DFT results

crystal; symmetry; case; experiment; method; result
NiPt2Au9; C2/m, No. 12; +3% biaxial strain in the (001) plane; -; r2SCAN; "lattice parameter along the a axis 5.107 Å; b-axis length 8.841 Å; lattice constant c 9.160 Å; mass density 18.16 g/cm^3; mean nearest-neighbor separation 2.774 Å; smallest first-neighbour distance of nickel 2.729 Å"
ZnSc3Ru2; P4/mmm; -; -; PET-OMat-S (machine-learned potential); bulk modulus K 102 GPa
Pb2TeCl2; R-3m, No. 166; -; -; rVV10; bulk modulus K 26 GPa
Ce2TeH4; R-3m, No. 166; -; -; optB86b-vdW+SOC; net spin moment 0.28 μB per atom
zinc-blende CdS; -; -1% uniaxial strain along [001]; -; rVV10; "strain energy 0.222 meV atom⁻¹; applied uniaxial stress (σ > 0 for tension) -0.224 GPa"
InSb; I4/m, No. 87; -; InSb (ZnS type, F-43m): band gap = 0.17 eV (298 K); HSE06; computed bandgap energy 0.00 eV
Ca2Co2BSi; C2/m, No. 12; -; -; r2SCAN; "mean density of states in a window of roughly ±0.4 eV centred on E_F 0.527 states/eV per atom; maximum phonon frequency at Γ (simulation cell) 830.6 cm^-1"
CaSnS3; R-3c; -; CaSnS3 (orthorhombic, Pnma): band gap = 1.72 eV (film); HSE06; computed bandgap energy 1.12 eV